Simulation summary

1. SrNiRuSiGe (Imm2), 3 + 3 superlattice: DFT (r2SCAN) average distance d_avg from Si to the 4 nearest atoms 2.338 angstrom